At the r2SCAN+SOC level, a Ge atom occupying a Sb lattice site in tetragonal Ba2Au4Ga3Sb (space group No. 115) (substitution level 1/4) shows a density of states within about 0.4 eV of the Fermi level of 0.448 states/eV per atom.
At the r2SCAN+rVV10 level, orthorhombic Fe2Co2PtNi3 (space group No. 25) shows a density of states within about 0.4 eV of the Fermi level of 0.595 states/eV per atom, a spin polarisation near the Fermi level of -56.24 % and a largest spin moment on one atom of 3.236 μB.
At the HSE06 level, a neutral Mg vacancy in MgPt2In (space group I4/mmm) (32-atom cell) shows a density of states within about 0.4 eV of the Fermi level of 0.223 states/eV per atom.
At the GAM level, neutral Ru on the Ta site in cubic TaRuNi4 (space group No. 216) (simulation box of 24 atoms) shows a density of states within about 0.4 eV of the Fermi level of 1.260 states/eV per atom, a spin polarisation near the Fermi level of -35.55 %, a net spin moment of the cell of 9.877 μB and a largest spin moment on one atom of 0.743 μB.
According to r2SCAN+SOC, hexagonal Y6ZnTe2 (space group No. 189) has a density of states within about 0.4 eV of the Fermi level of 1.166 states/eV per atom.
According to r²SCAN, a Cr atom occupying a Fe lattice site in hexagonal NbFeB4 (space group No. 191) (substitution level 1/4) (remark: doubtful: it relaxed to a cell whose proportions differ from the given one's by over 8%) has a density of states within about 0.4 eV of the Fermi level of 0.314 states/eV per atom, a spin polarisation near the Fermi level of -24.67 %, a net spin moment of the cell of 9.405 μB and a largest spin moment on one atom of 2.457 μB.
According to optPBE-vdW, tetragonal Ti3IrO (space group No. 140) has a density of states within about 0.4 eV of the Fermi level of 0.837 states/eV per atom.
According to optB88-vdW, rhombohedral CuGePSe (space group No. 160) has a density of states within about 0.4 eV of the Fermi level of 0.197 states/eV per atom.
At the HSE06 level, a neutral Au vacancy (11-fold site) in tetragonal MgAu5Al (space group No. 123) (simulation box of 28 atoms) shows a density of states within about 0.4 eV of the Fermi level of 0.264 states/eV per atom.
At the r²SCAN level, a Zn atom occupying an Ag lattice site (site 1 of 3) in rhombohedral Ag5Cu2 (space group No. 166) (substitution level 1/20) (remark: doubtful) shows a density of states within about 0.4 eV of the Fermi level of 0.241 states/eV per atom.
At the LDA+SOC level, monoclinic Hf4Zr2CN5 (space group No. 12) shows a density of states within about 0.4 eV of the Fermi level of 0.272 states/eV per atom.
According to HSE06, orthorhombic Li2Tl (space group No. 63) has a density of states within about 0.4 eV of the Fermi level of 0.259 states/eV per atom.
According to TM, cubic HfTaIr6 (space group No. 225) has a density of states within about 0.4 eV of the Fermi level of 0.519 states/eV per atom and an energy of mixing from TaIr3 and HfIr3 in the Pm-3m structure of -12.37 meV/atom.
According to PBEsol, a neutral Mo vacancy (next to 4 Mo and 4 Ta) in orthorhombic Ta5Mo3 (space group No. 25) (simulation box of 32 atoms) has a density of states within about 0.4 eV of the Fermi level of 0.879 states/eV per atom.
At the LDA level, Sc4InAl (space group Amm2) shows a density of states within about 0.4 eV of the Fermi level of 1.208 states/eV per atom.
At the r2SCAN+D3(BJ)-ATM level, an Al atom occupying a Mo lattice site (next to 5 Se and 1 Te) in triclinic NbMo3Se7Te (space group No. 1) (substitution level 1/6) shows a density of states within about 0.4 eV of the Fermi level of 0.497 states/eV per atom.